Computed values

TlNiTeO6 (P42nm) by r2SCAN+U -> Ni-site μ<sub>spin</sub> magnitude (incl. SOC) 1.42 μB
CsNaWBr6 (P-31c) by r2SCAN+U+rVV10 -> W-site μ<sub>spin</sub> magnitude (incl. SOC) 1.36 μB, total m<sub>s</sub> (with SOC) 1.94 μB per formula unit
CeIrIn<sub>5</sub> (P4/mmm) by r2SCAN -> Ce-site μ<sub>spin</sub> magnitude (incl. SOC) 0.93 μB
PbCoF<sub>4</sub> (I4<sub>1</sub>/a) by r2SCAN+U -> Co-site μ<sub>spin</sub> magnitude (incl. SOC) 2.57 μB
Mg<sub>3</sub>CoPd<sub>2</sub>Sn<sub>3</sub> (P-62m) by r2SCAN -> Co-site μ<sub>spin</sub> magnitude (incl. SOC) 0.97 μB
La5FePb3 (P63/mcm) by r2SCAN -> La-site μ<sub>spin</sub> magnitude (incl. SOC) 0.14 μB, Fe-site μ<sub>spin</sub> magnitude (incl. SOC) 2.50 μB, total m<sub>s</sub> (with SOC) 1.02 μB per formula unit
NaBaNpCl<sub>6</sub> (P-31c) by r2SCAN+rVV10 -> Np-site μ<sub>spin</sub> magnitude (incl. SOC) 3.56 μB
WFeRuIr (Pmmm) by r2SCAN -> Fe-site μ<sub>spin</sub> magnitude (incl. SOC) 2.63 μB
NpPt (Cmcm) by r2SCAN -> Np-site μ<sub>spin</sub> magnitude (incl. SOC) 3.43 μB
UNiC<sub>2</sub> (P4/nmm) by r2SCAN -> U-site μ<sub>spin</sub> magnitude (incl. SOC) 0.91 μB, Ni-site μ<sub>spin</sub> magnitude (incl. SOC) 0.56 μB, total m<sub>s</sub> (with SOC) 1.71 μB per formula unit
TlCrP2S7 (C2) by r2SCAN -> Cr-site μ<sub>spin</sub> magnitude (incl. SOC) 2.72 μB
Na<sub>2</sub>AgHgF<sub>8</sub> (P-1) by r2SCAN -> Hg-site μ<sub>spin</sub> magnitude (incl. SOC) 0.33 μB, total m<sub>s</sub> (with SOC) 0.98 μB per formula unit
Tl3Bi3NpS8 (R-3m) by r2SCAN+rVV10 -> Np-site μ<sub>spin</sub> magnitude (incl. SOC) 2.80 μB
MnFe3Ir12 (P4/mmm) by r2SCAN -> Mn-site μ<sub>spin</sub> magnitude (incl. SOC) 3.39 μB, Fe-site μ<sub>spin</sub> magnitude (incl. SOC) 3.22 μB
K<sub>4</sub>AmP<sub>2</sub>S<sub>8</sub> (Ibam) by r2SCAN+rVV10 -> Am-site μ<sub>spin</sub> magnitude (incl. SOC) 6.35 μB
Hf4CoAg (P4/mmm) by r2SCAN -> Co-site μ<sub>spin</sub> magnitude (incl. SOC) 1.40 μB
CePt<sub>2</sub>Al<sub>2</sub> (P4/nmm) by r2SCAN -> Ce-site μ<sub>spin</sub> magnitude (incl. SOC) 0.90 μB
MoPt<sub>6</sub>Au (P4/mmm) by r2SCAN -> Mo-site μ<sub>spin</sub> magnitude (incl. SOC) 0.37 μB
CsPaBr<sub>4</sub> (C2/m) by r2SCAN+rVV10 -> Pa-site μ<sub>spin</sub> magnitude (incl. SOC) 1.46 μB, total m<sub>s</sub> (with SOC) 1.84 μB per formula unit
Na<sub>2</sub>PbVCl<sub>8</sub> (P2/m) by r2SCAN+U+rVV10 -> V-site μ<sub>spin</sub> magnitude (incl. SOC) 1.57 μB
CsPuSiS<sub>4</sub> (P-1) by r2SCAN+rVV10 -> Pu-site μ<sub>spin</sub> magnitude (incl. SOC) 4.59 μB, total m<sub>s</sub> (with SOC) 4.85 μB per formula unit
LiUZrS4 (Imma) by r2SCAN -> U-site μ<sub>spin</sub> magnitude (incl. SOC) 2.12 μB, Zr-site μ<sub>spin</sub> magnitude (incl. SOC) 0.19 μB, total m<sub>s</sub> (with SOC) 2.76 μB per formula unit
Rb<sub>2</sub>PaOs<sub>3</sub>O<sub>12</sub> (C2) by r2SCAN -> Os-site μ<sub>spin</sub> magnitude (incl. SOC) 0.59 μB
Na<sub>2</sub>PaSb<sub>2</sub>Se<sub>6</sub> (C2/m) by r2SCAN+rVV10 -> Pa-site μ<sub>spin</sub> magnitude (incl. SOC) 0.89 μB, total m<sub>s</sub> (with SOC) 0.93 μB per formula unit